DFT results

At the rev-vdW-DF2 level, the reaction Rh(CH2CHCHCH2)(Cp)* → Rh(CH2CHCCH2)(Cp)* + H* on Rh(111) precovered with 5.7 NH per nm² (lateral cell area: 1.57 nm²) (remark: this method missed its lab check on clean surfaces' barriers; an adsorbate's ring lies on the surface, and has nearly left its metal; an adsorbed state may be short-lived) shows an E<sub>TS</sub> − E<sub>IS</sub>, with the adsorbed reactant as initial state of 1.24 eV.